DFT results

Task: estimate the r²SCAN result for orthorhombic LiSi11B6 (space group #64) (temperature: 700, phases: crystal).
Answer: volume of the crystal at 700 K from ab initio molecular dynamics 15.44 Å^3/atom

Q: What does r²SCAN give for PtVB5P6O26 (space group P2) (temperature: 700, phases: crystal)?
A: The volume of the crystal at 700 K from ab initio molecular dynamics is 11.75 Å^3/atom.